Calculated properties

tetragonal CeAuAl3 (I4mm) by r2SCAN => mass density 6.82 g/cc, energy relative to the most stable decomposition products -61 meV per atom, cohesive energy per atom 4.31 eV/atom, density of states at the Fermi level 0.28 per eV per atom
MgHg4O5 (I-4m2) by r2SCAN+rVV10 => mass density 9.39 g/cc, energy relative to the most stable decomposition products 193 meV per atom, cohesive energy per atom 2.67 eV/atom, density of states at the Fermi level 0.06 per eV per atom
orthorhombic DyMn2SiC (Cmcm) by r2SCAN => mass density 7.41 g/cc, energy relative to the most stable decomposition products -29 meV per atom, density of states at the Fermi level 0.46 per eV per atom
Ti(CO3)2 (P21/c), no spin by r2SCAN => mass density 2.67 g/cc, cohesive energy per atom 6.08 eV/atom
tetragonal CrAl3 (I4/mmm) by r2SCAN => mass density 3.75 g/cc, energy relative to the most stable decomposition products -68 meV per atom, cohesive energy per atom 3.77 eV/atom, density of states at the Fermi level 0.27 per eV per atom
orthorhombic ZrFeSi (Pnma) by r2SCAN+rVV10 => mass density 6.34 g/cc, energy relative to the most stable decomposition products -35 meV per atom, cohesive energy per atom 5.96 eV/atom, density of states at the Fermi level 0.24 per eV per atom
Al2BiP (I-42d) by r2SCAN+rVV10 => mass density 4.81 g/cc, energy relative to the most stable decomposition products 66 meV per atom, cohesive energy per atom 3.69 eV/atom
monoclinic Ag2MgSiSe3S (Cm) by r2SCAN => mass density 4.61 g/cc, energy relative to the most stable decomposition products 53 meV per atom, cohesive energy per atom 3.47 eV/atom
monoclinic dibismuth trisulfate (Bi2(SO4)3) (C2/c) by r2SCAN+rVV10 => mass density 4.96 g/cc, energy relative to the most stable decomposition products -34 meV per atom, cohesive energy per atom 4.37 eV/atom [lab value: Bi2(SO4)3 (phase not stated): density 5.08 g/cm³]
monoclinic Hf3ZrN (Cm) by r2SCAN => mass density 11.31 g/cc, energy relative to the most stable decomposition products 39 meV per atom, cohesive energy per atom 6.72 eV/atom, density of states at the Fermi level 0.30 per eV per atom
perovskite CaCrO3 by r2SCAN+U => mass density 4.44 g/cc, energy relative to the most stable decomposition products 46 meV per atom
monoclinic NaCu(CO3)(SO4) (P2_1) by r2SCAN+rVV10 => mass density 2.73 g/cc, energy relative to the most stable decomposition products 92 meV per atom, cohesive energy per atom 4.64 eV/atom
K2ZrO3 (Pnma) by r2SCAN => mass density 3.38 g/cc, energy relative to the most stable decomposition products 6 meV per atom, cohesive energy per atom 5.33 eV/atom [lab value: density 3.3 g/cm³ (single crystal, X-ray density, X-ray diffraction)]
trigonal Zr16In8CN7 (P-3m1), no spin by r2SCAN => mass density 7.34 g/cc, cohesive energy per atom 5.91 eV/atom, density of states at the Fermi level 0.40 per eV per atom
monoclinic lithium metahafnate (Li2HfO3) (C2/m) by r2SCAN+rVV10 => mass density 6.35 g/cc, energy relative to the most stable decomposition products 11 meV per atom, cohesive energy per atom 6.13 eV/atom [lab value: Li2HfO3 (Cc): density 6.54 g/cm³ (directly measured, not X-ray density)]
rhombohedral Ba6TiNb4O18 (R-3m), no spin by r2SCAN => mass density 6.22 g/cc, cohesive energy per atom 6.46 eV/atom